Calculated properties

formula & symmetry & functional & result \\
\hline
SrMgIn2O5 & Cmcm & r²SCAN & D_calc 6.16 g/cm^3; decomposition energy (negative if stable) 56 meV per atom; cohesive energy E_c 4.85 eV/atom \\
Ba3Au2O6 & C2/m & r²SCAN & D_calc 6.50 g/cm^3; decomposition energy (negative if stable) 119 meV per atom; cohesive energy E_c 4.44 eV/atom \\
YP2O6F & I212121 & LDA & D_calc 3.36 g/cm^3 \\
Ni3Pd3Ge2Si & P-62m & LDA & D_calc 9.86 g/cm^3; N(E_F) 0.26 per eV per atom \\